Calculated properties

- PtPd2Tl (P4/mmm, no. 123): DFT (PBEsol) elastic constant C13 166.2 GPa, elastic constant C33 212.9 GPa, elastic constant C44 70.16 GPa, Poisson's ratio (Hill average) 0.387, longitudinal speed of sound in a polycrystal 3.913 km/s, transverse speed of sound in a polycrystal 1.679 km/s
- LaCoIn6 (P4/mmm, no. 123): HSE03 density of states within about 0.2 eV of the Fermi level 0.344 states/eV per atom, shear modulus (Hill average) 28.07 GPa, Young's modulus (Hill average) 73.56 GPa, elastic constant C11 97.15 GPa, elastic constant C12 54.08 GPa, elastic constant C13 47.21 GPa
- NbRu3 (I4/mmm, no. 139): DFT (PBEsol) reflectance at 589 nm 68.85 %, refractive index at 589 nm 3.777, extinction coefficient at 589 nm 5.068, refractive index at 193 nm 0.917, extinction coefficient at 193 nm 2.754
- CuAuAgSn2 (P3m1, no. 156): PET-OMat-S (machine-learned potential) formation energy 0.0 eV per atom